| Compound | Symmetry | Case | Theory | Remark | Result |
|---|---|---|---|---|---|
| SrCo2PAs | I4mm | (100) surface, 5.7 Å film | MACE-MPA-0 (machine-learned potential) | - | γ_surf 1.32 J m-2 |
| iron cobalt germanide FeCo₄Ge | C2/m | (110) surface plane, film thickness 12.6 Å | HISS | doubtful | electron work function 4.10 eV |
| Pt-Pd-Sn compound Pt₆PdSn | P4/mmm | neutral point defect V_Sn, 32-atom host supercell, chemical potentials taken from the elemental phases | r²SCAN | - | defect formation enthalpy ΔH_f 2.15 eV |
| Ti-Ag compound TiAg₄ | I4/m | (100) surface plane, film thickness 16.1 Å | HSE06 | - | mean density of states in a window of roughly ±0.2 eV centred on E_F 0.469 states/eV per atom |
| Ba-Mg-Cu compound Ba₂MgCu₂ | P4/mbm | neutral point defect V_Cu, 40-atom host supercell, chemical potentials taken from the elemental phases | PET-OMat-S (machine-learned potential) | doubtful: the cells may differ in a second way, such as a distortion that only some of them made, so their differences needn't come from the stated change | defect formation enthalpy ΔH_f -0.06 eV |
| BaCN2 | R-3c | Ca substituting for Ba, 1 in 12 | PBEsol | - | ΔE_sub -0.05 eV |
| tantalum arsenide TaAs₂ | C2/m | (010) surface plane, film thickness 8.4 Å | r²SCAN | - | average nearest-neighbor distance ⟨d_NN⟩ 2.555 Å; extent of the slab's atomic coordinates along the surface normal 7.103 Å; shortest interatomic distance 2.440 Å |
| Ga-Sn-Bi compound GaSn₂Bi | I4̄2d | (110) surface plane, film thickness 6.8 Å | r²SCAN | doubtful | electron work function 4.36 eV |
| H₂Cu₃O₂F₄ | P2₁/c | neutral point defect V_Cu (site 2 of 2), 44-atom host supercell, chemical potentials taken from the elemental phases | PBEsol | not the ground state | defect formation enthalpy ΔH_f 2.19 eV |
| Bi3SbS6 | Cmc21 | (100) surface, 10.9 Å film | N12 | doubtful: the cells may differ in a second way, such as a distortion that only some of them made, so their differences needn't come from the stated change | CBM depth below vacuum 3.22 eV |
| Ta-Mn compound Ta₂Mn | I4/mmm | neutral point defect V_Ta, tantalum-rich, 27 atoms/cell | r²SCAN+SOC | - | defect formation enthalpy ΔH_f 4.57 eV |
| Nb2Ni3Al | P63/mmc | - | MACE-MPA-0 (machine-learned potential) | - | volume 13.6 Å3/atom |
| MnPt2Sn4 | R-3m | (0001) surface, 9.1 Å film | PBEsol | - | mean density of states in a window of roughly ±0.2 eV centred on E_F 0.451 states/eV per atom; spin polarisation near the Fermi level 20.90 %; highest spin moment of any atom 3.443 μB |
| zirconium copper silicide Zr₃Cu₄Si₄ | C2/m | point defect Ta_Zr (12-fold site), 1 in every 9 substituted | WC | doubtful: it includes the strain energy of another functional's geometry | ΔE_sub 1.48 eV |
| cesium indium bismuth hydride CsInBiH | P3m1 | - | r²SCAN | doubtful: the gap is so narrow that the bands may be inverted | hole effective mass m_h* harmonically averaged over directions 0.057 m_e |
| lanthanum tin germanide La₂SnGe₂ | P4/mbm | point defect Al_Sn, 1 in every 6 substituted | HISS | - | mean density of states in a window of roughly ±0.4 eV centred on E_F 0.337 states/eV per atom |